{"formula": "CoSi", "sg": "P213", "case": "free-standing 1.75 nm thick (100) film, 32 atomic layers, both faces Co/Si-terminated and cut 0.87 Å above the next Co/Si layer, with 5.2 O atoms/nm² adsorbed in an ordered layer on the top face, 300 K, current along the more conductive in-plane <100> axis, by projection on atomic spheres", "xc": "r2SCAN", "remark": "magnetic here, unlike the bulk, perhaps spuriously", "relative contribution of adsorbed oxygen to the ballistic conductance [%]": 0.9, "relative contribution of atomic layer 1 from the top (cobalt) to the ballistic conductance [%]": 2.9, "relative contribution of atomic layer 2 from the top (silicon) to the ballistic conductance [%]": 0.2, "relative contribution of atomic layer 3 from the top (silicon) to the ballistic conductance [%]": 0.6, "relative contribution of atomic layer 4 from the top (cobalt) to the ballistic conductance [%]": 4.6, "relative contribution of atomic layer 5 from the top (cobalt) to the ballistic conductance [%]": 3.6}
{"formula": "tantalum monocarbide (TaC)", "sg": "Fm-3m", "case": "substrate-free layer, 2.9 nm thick, parallel to the (100) plane, 13 atomic layers, 300 K, current along [011], by projection on atomic spheres", "xc": "r2SCAN", "relative contribution of atomic layer 7 from the top (tantalum and carbon) to the ballistic conductance [%]": 7.3}
{"formula": "AlOs", "sg": "Pm-3m", "case": "substrate-free layer, 3.03 nm thick, parallel to the (111) plane, 35 atomic layers, both faces Al-terminated, 300 K, current along [10-1], by projection on atomic spheres", "xc": "r2SCAN", "relative contribution of atomic layer 19 from the top (aluminum) to the ballistic conductance [%]": 0.1, "relative contribution of atomic layer 20 from the top (osmium) to the ballistic conductance [%]": 5.7, "relative contribution of atomic layer 21 from the top (aluminum) to the ballistic conductance [%]": 0.1, "relative contribution of atomic layer 22 from the top (osmium) to the ballistic conductance [%]": 5.7, "relative contribution of atomic layer 23 from the top (aluminum) to the ballistic conductance [%]": 0.2, "relative contribution of atomic layer 24 from the top (osmium) to the ballistic conductance [%]": 5.9}
{"formula": "vanadium disilicide (VSi2)", "sg": "P6_222", "case": "substrate-free layer, 0.41 nm thick, parallel to the (10-11) plane, 9 atomic layers, both faces Si-terminated and cut 0.60 Å above the next Si layer, 300 K, current along [1-210], by projection on atomic spheres", "xc": "r2SCAN", "remark": "magnetic here, unlike the bulk, perhaps spuriously", "relative contribution of atomic layer 1 from the top (silicon) to the ballistic conductance [%]": 2.5, "relative contribution of atomic layer 2 from the top (silicon) to the ballistic conductance [%]": 2.2, "relative contribution of atomic layer 3 from the top (silicon) to the ballistic conductance [%]": 1.5, "relative contribution of atomic layer 4 from the top (vanadium and silicon) to the ballistic conductance [%]": 26.5, "relative contribution of atomic layer 5 from the top (vanadium) to the ballistic conductance [%]": 24.4, "relative contribution of atomic layer 6 from the top (vanadium and silicon) to the ballistic conductance [%]": 35.3}